Simulation summary

compound  symmetry  case  functional  result
GaN  -  Cu<sub>Ga</sub> center  HSE06 hybrid DFT  ZPL of the conduction-band-to-defect transition (initial charge state 0) 2.08 eV; E<sub>rel</sub> (e⁻ capture at q = 0) 0.41 eV; mean energy of the phonons coupled to electron capture by a center of charge 0 67 meV; lower bound on the HR factor for electron capture at charge 0 6.1; configuration-coordinate crossing-point barrier for electron capture by the 0 charge state 1.70 eV; photoluminescence peak energy for radiative recombination of a conduction-band electron with the defect in charge state 0 1.67 eV
HgZnS2  Pmn21  interstitial S  r²SCAN with HSE06 band edges  ZPL of the conduction-band-to-defect transition (initial charge state +1) 1.03 eV; E<sub>rel</sub> (e⁻ capture at q = +1) 0.39 eV; mean energy of the phonons coupled to electron capture by a center of charge +1 33 meV; configuration-coordinate crossing-point barrier for electron capture by the +1 charge state 0.26 eV; photoluminescence peak energy for radiative recombination of a conduction-band electron with the defect in charge state +1 0.64 eV; PL FWHM (300 K, electron capture, initial charge +1) 0.36 eV